[r²SCAN ΔSCF] zinc-blende GaAs (F-43m), Te on As's site next to a vacancy of Ga, charge -2, atom: Te with 3 Ga at 2.63 Å, part of the defect (remark: such values missed their lab check, which had only other elements; one k-point can split like atoms by about 0.3 eV): ΔE_B(Te 3d) relative to Te_As (q = +1) = -1.17 eV, initial-state term of ΔE_B(Te 3d) (reference: Te on the As site, defect charge +1) = -1.20 eV, core-hole screening contribution to the Te 3d binding-energy shift with respect to substitutional Te_As with charge +1 = 0.03 eV